Relaxed structures from a DFT study of these cases:
- cleavage on the (210) plane of TiC (Fm-3m)
- the (210) surface of TiC (Fm-3m)

They can include metastable forms, forms that only their symmetry keeps from distorting, and reference structures, such as a clean host or a free molecule. Many lattices were held, and may come from another functional. Learned potentials proposed many of the starting structures, and made any amorphous part.

A slab (16 C and 16 Ti atoms), relaxed in r2SCAN with the first 10 atoms held:
32
Lattice="4.3274 0 0 2.1637 4.8382 0 0 0 28" pbc="T T F"
Ti 2.164 0.968 12.056
C 4.327 0.968 12.056
C 2.164 2.903 13.023
Ti 4.327 2.903 13.023
Ti 0 0 13.991
C 2.164 0 13.991
Ti 2.164 1.935 14.959
C 4.327 1.935 14.959
C 2.164 3.871 15.926
Ti 4.327 3.871 15.926
Ti 4.327 4.002 6.384
C 2.164 0.932 7.117
Ti 4.327 0.944 7.373
C 4.327 2.888 8.061
Ti 2.164 2.858 8.241
C 2.164 4.838 9.138
Ti 4.327 4.82 9.214
C 2.164 1.935 10.09
Ti 4.327 1.919 10.172
Ti 2.164 3.858 11.107
C 4.327 3.869 11.064
C 2.164 0.965 16.907
Ti 4.327 0.976 16.897
Ti 2.164 2.907 17.835
C 4.327 2.91 17.839
C 2.164 4.819 18.835
Ti 2.164 0 18.855
Ti 4.327 1.932 19.8
C 2.164 1.964 19.777
Ti 2.164 3.81 20.685
C 4.327 3.787 20.757
C 4.327 0.756 21.511

A slab (16 C and 16 Ti atoms), relaxed in r2SCAN with the first 10 atoms held:
32
Lattice="4.3274 0 0 2.1637 4.8382 0 0 0 28" pbc="T T F"
Ti 2.164 0.968 12.056
C 4.327 0.968 12.056
C 2.164 2.903 13.023
Ti 4.327 2.903 13.023
Ti 0 0 13.991
C 2.164 0 13.991
Ti 2.164 1.935 14.959
C 4.327 1.935 14.959
C 2.164 3.871 15.926
Ti 4.327 3.871 15.926
Ti 4.324 4.012 6.386
C 2.163 0.939 7.121
Ti 4.326 0.95 7.376
C 4.327 2.894 8.061
Ti 2.163 2.862 8.248
C 4.327 0.005 9.139
Ti 4.326 4.822 9.22
C 2.163 1.937 10.09
Ti 4.327 1.92 10.18
Ti 2.163 3.859 11.113
C 4.327 3.87 11.065
C 2.161 0.997 16.915
Ti 4.331 1.002 16.883
Ti 2.157 2.943 17.777
C 4.332 2.897 17.916
Ti 4.343 4.827 18.712
C 4.301 0.002 18.834
Ti 4.349 2.03 19.831
C 2.169 1.878 20.186
Ti 2.184 3.971 20.636
C 1.708 0.651 20.795
C 4.328 4.136 20.832

A slab (16 C and 16 Ti atoms), relaxed in r2SCAN with the first 8 atoms held:
32
Lattice="4.3274 0 0 2.1637 4.8382 0 0 0 27" pbc="T T F"
Ti 2.163 0.968 12.056
C 4.327 0.968 12.056
C 2.163 2.903 13.023
Ti 4.327 2.903 13.023
Ti 0 0 13.991
C 2.163 0 13.991
Ti 2.163 1.935 14.959
C 4.327 1.935 14.959
C 2.163 4.011 6.292
Ti 4.327 4.01 6.361
C 2.163 0.917 7.227
Ti 4.327 0.898 7.33
Ti 2.163 2.883 8.096
C 4.327 2.898 8.082
Ti 2.163 0.002 9.2
C 4.327 0.008 9.163
C 2.163 1.931 10.109
Ti 4.327 1.931 10.136
Ti 2.163 3.857 11.081
C 4.327 3.865 11.069
C 2.163 3.876 15.945
Ti 4.327 3.884 15.933
C 2.163 0.972 16.905
Ti 4.327 0.972 16.878
Ti 2.163 2.901 17.814
C 4.327 2.895 17.851
Ti 2.163 0.02 18.919
C 4.327 0.005 18.932
Ti 4.327 2.005 19.685
C 2.163 1.986 19.787
Ti 2.163 3.731 20.653
C 4.327 3.73 20.723

A slab (32 C and 32 Ti atoms), relaxed in r2SCAN with the first 16 atoms held:
64
Lattice="4.3274 0 0 0 9.6763 0 0 0 27" pbc="T T F"
C 0 0.968 12.056
Ti 2.164 0.968 12.056
Ti 0 5.806 12.056
C 2.164 5.806 12.056
Ti 0 2.903 13.023
C 2.164 2.903 13.023
C 0 7.741 13.023
Ti 2.164 7.741 13.023
Ti 0 0 13.991
C 2.164 0 13.991
C 0 4.838 13.991
Ti 2.164 4.838 13.991
C 0 1.935 14.959
Ti 2.164 1.935 14.959
Ti 0 6.773 14.959
C 2.164 6.773 14.959
C 2.164 4.012 6.291
C 0 8.85 6.291
Ti 0 4.009 6.365
Ti 2.164 8.848 6.365
C 2.164 0.918 7.23
C 0 5.756 7.23
Ti 0 0.899 7.329
Ti 2.164 5.737 7.329
C 0 2.898 8.084
Ti 2.164 2.882 8.096
Ti 0 7.721 8.096
C 2.164 7.736 8.084
C 0 0.008 9.164
Ti 2.164 0.002 9.201
Ti 0 4.841 9.201
C 2.164 4.846 9.164
Ti 0 1.931 10.136
C 2.164 1.93 10.11
C 0 6.769 10.11
Ti 2.164 6.769 10.136
C 0 3.864 11.069
Ti 2.164 3.856 11.08
Ti 0 8.694 11.08
C 2.164 8.703 11.069
Ti 0 3.885 15.935
C 2.164 3.877 15.945
C 0 8.715 15.945
Ti 2.164 8.723 15.935
Ti 0 0.972 16.878
C 2.164 0.972 16.904
C 0 5.811 16.904
Ti 2.164 5.81 16.878
Ti 2.164 2.9 17.814
Ti 0 7.739 17.814
C 0 2.895 17.85
C 2.164 7.733 17.85
C 0 0.005 18.931
Ti 2.164 0.02 18.919
C 2.164 4.843 18.931
Ti 0 4.859 18.919
Ti 0 2.004 19.685
Ti 2.164 6.843 19.685
C 2.164 1.985 19.784
C 0 6.823 19.784
Ti 2.164 3.732 20.65
Ti 0 8.57 20.65
C 0 3.729 20.724
C 2.164 8.567 20.724

A slab (32 C and 32 Ti atoms), relaxed in r2SCAN with the first 16 atoms held:
64
Lattice="4.3274 0 0 0 9.6763 0 0 0 28.9" pbc="T T F"
C 2.163 2.903 13.023
Ti 4.327 2.903 13.023
Ti 2.163 7.741 13.023
C 4.327 7.741 13.023
C 2.163 0 13.991
Ti 4.327 0 13.991
Ti 2.163 4.838 13.991
C 4.327 4.838 13.991
Ti 2.163 1.935 14.959
C 4.327 1.935 14.959
C 2.163 6.773 14.959
Ti 4.327 6.773 14.959
C 2.163 3.871 15.926
Ti 4.327 3.871 15.926
Ti 2.163 8.709 15.926
C 4.327 8.709 15.926
C 2.163 3.972 6.303
Ti 4.327 4.056 6.384
C 4.327 5.832 7.223
Ti 2.163 5.813 7.335
Ti 4.327 1.056 7.388
C 4.327 2.878 8.103
C 2.163 7.746 8.143
Ti 2.163 3.007 8.176
Ti 4.327 7.656 8.282
C 4.327 0.024 9.028
C 2.163 4.837 9.157
Ti 4.327 4.86 9.244
Ti 2.163 9.609 9.201
C 2.163 1.934 10.095
C 4.327 6.776 10.12
Ti 4.327 1.939 10.153
Ti 2.163 6.759 10.187
Ti 2.163 3.849 11.106
C 4.327 3.864 11.077
C 2.163 8.719 11.061
Ti 4.327 8.692 11.147
C 4.327 0.966 12.035
Ti 2.163 0.968 12.056
C 2.163 5.814 12.057
Ti 4.327 5.797 12.093
Ti 4.327 0.963 16.832
C 2.163 0.967 16.883
Ti 2.163 5.813 16.866
C 4.327 5.787 16.946
Ti 2.163 2.912 17.805
Ti 4.327 7.731 17.818
C 4.327 2.917 17.857
C 2.163 7.726 17.878
Ti 2.163 9.673 18.73
C 4.327 9.659 18.812
Ti 4.327 4.905 18.91
C 2.163 4.83 19.026
Ti 4.327 1.873 19.579
Ti 2.163 6.881 19.728
C 2.163 1.91 19.765
C 4.327 6.854 19.852
Ti 4.327 8.745 20.646
Ti 2.163 3.695 20.673
C 2.163 8.756 20.803
C 4.327 3.648 21.04
Ti 2.163 0.885 21.553
C 4.327 2.451 21.705
C 4.327 1.082 21.812

A slab (32 C and 32 Ti atoms), relaxed in r2SCAN with the first 16 atoms held:
64
Lattice="2.1637 4.8382 0 -6.4911 4.8382 0 0 0 27" pbc="T T F"
C 0 0.968 12.056
Ti -4.327 5.806 12.056
C -2.164 5.806 12.056
Ti 0 5.806 12.056
C -2.164 2.903 13.023
Ti 0 2.903 13.023
C -4.327 7.741 13.023
Ti -2.164 7.741 13.023
Ti 0 0 13.991
C -4.327 4.838 13.991
Ti -2.164 4.838 13.991
C 0 4.838 13.991
Ti -2.164 1.935 14.959
C 0 1.935 14.959
Ti -4.327 6.773 14.959
C -2.164 6.773 14.959
C -2.165 4.011 6.29
C -4.329 8.85 6.29
Ti -4.327 4.01 6.361
Ti 0 4.01 6.361
C -4.327 5.756 7.228
C 0 5.756 7.228
Ti -0.001 0.899 7.328
Ti -2.164 5.737 7.328
Ti -2.164 2.884 8.095
C -0.001 2.898 8.082
Ti -4.327 7.722 8.095
C -2.165 7.736 8.082
C 0 0.008 9.163
Ti -4.329 4.843 9.199
C -2.163 4.846 9.163
Ti -0.001 4.843 9.199
C -2.165 1.932 10.109
Ti 0.001 1.932 10.136
C -4.328 6.77 10.109
Ti -2.163 6.77 10.136
C -4.327 3.865 11.069
Ti -2.164 3.858 11.08
C 0 3.865 11.069
Ti -4.328 8.696 11.08
Ti -4.327 3.883 15.934
C -2.164 3.877 15.945
Ti 0.001 3.883 15.934
C -4.328 8.715 15.945
Ti -0.001 0.971 16.878
C -4.326 5.809 16.905
Ti -2.164 5.809 16.878
C 0.001 5.809 16.905
Ti -2.162 2.898 17.816
Ti -4.326 7.737 17.816
C 0 2.895 17.852
C -2.164 7.733 17.852
C 0.001 0.005 18.932
C -2.163 4.843 18.932
Ti -4.327 4.857 18.92
Ti 0 4.857 18.92
Ti 0.001 2.004 19.687
Ti -2.163 6.842 19.687
C -2.164 1.985 19.786
C -4.327 6.824 19.786
C -4.326 3.73 20.724
Ti -2.164 3.731 20.653
C 0.002 3.73 20.724
Ti -4.328 8.569 20.653

A slab (32 C and 32 Ti atoms), relaxed in r2SCAN with the first 20 atoms held:
64
Lattice="2.1637 4.8382 0 -6.4911 4.8382 0 0 0 28" pbc="T T F"
C 0 0.968 12.056
Ti -4.327 5.806 12.056
C -2.164 5.806 12.056
Ti 0 5.806 12.056
C -2.164 2.903 13.023
Ti 0 2.903 13.023
C -4.327 7.741 13.023
Ti -2.164 7.741 13.023
Ti 0 0 13.991
C -4.327 4.838 13.991
Ti -2.164 4.838 13.991
C 0 4.838 13.991
Ti -2.164 1.935 14.959
C 0 1.935 14.959
Ti -4.327 6.773 14.959
C -2.164 6.773 14.959
Ti -4.327 3.871 15.926
C -2.164 3.871 15.926
Ti 0 3.871 15.926
C -4.327 8.709 15.926
Ti -4.164 4.012 6.347
C -2.165 4.028 6.303
Ti -0.164 3.995 6.355
C 0.017 5.734 7.174
C -4.339 5.788 7.154
Ti -0.003 0.946 7.372
Ti -2.157 5.777 7.374
C 0.002 2.867 8.061
C -2.167 7.766 8.061
Ti -2.169 2.885 8.178
Ti -4.32 7.686 8.228
C 2.161 4.838 9.132
Ti -4.329 4.822 9.212
C -2.161 4.844 9.165
Ti 0.003 4.84 9.21
C -2.163 1.932 10.104
C -4.326 6.781 10.083
Ti -0.009 1.927 10.172
Ti -2.154 6.761 10.171
C -4.327 3.872 11.067
Ti -2.163 3.86 11.105
C 0 3.865 11.065
Ti -4.328 8.695 11.109
Ti -0.001 0.985 16.861
C -4.33 5.825 16.931
Ti -2.157 5.813 16.872
C 0.002 5.807 16.914
Ti -4.343 7.787 17.74
Ti -2.148 2.908 17.796
C 0.007 2.89 17.874
C -2.169 7.731 17.904
Ti -4.334 4.793 18.736
Ti 0.005 4.856 18.848
C -2.142 4.878 18.918
C -4.342 9.632 18.92
Ti -0.043 1.971 19.697
Ti -2.099 6.862 19.728
C -2.154 2.008 19.809
C -4.313 6.539 20.391
Ti -2.061 3.786 20.627
Ti -4.45 8.571 20.679
C 0.004 3.735 20.755
C -4.311 3.943 20.903
C -4.321 5.28 20.906
